First-principles data

Formula & Case & Theory & Remark & Hf 4f7/2 binding energy (referenced to the vacuum level of the adsorbate-free surface, calibrated to one measured line) [eV] \\
\hline
pristine monoclinic HfO$_{2}$(001) & surface Hf atom (bonded to 4 O, and to Cl of the adsorbate; 0.8 Å below the adsorbate-free surface's top heavy atom) beside reacted Cl2 (split into Cl (on Hf) and Cl (on O)), at a coverage of 0.95/nm² & PBEsol ΔSCF on r2SCAN+rVV10 geometries & its lab check passed, but had no case like this; the surface is metastable, as it has a lower form; its calibration, in a metal, may not carry over; other products may be lower; less sure for a transition metal in a compound & 21.73 \\